Formula, Space group, Case, Theory, Remark, Result
monoclinic Ge6Se5Te, "C2/m, no. 12", pressurized to 2 GPa, r2SCAN, -, average volume per atom 22.6 Å3/atom
cubic BeZrIrAl, "F-43m, no. 216", -, PBEsol, doubtful, average high-frequency dielectric constant 23.41; mean long-wavelength refractive index 4.839
tetragonal CrPt6Pb, "P4/mmm, no. 123", -, r2SCAN, -, average volume per atom 16.1 Å3/atom
rhombohedral Sc4CuZnGa2, "R-3m, no. 166", -, vdW-DF3-opt1, -, density of states within about 0.2 eV of the Fermi energy 0.798 states/eV per atom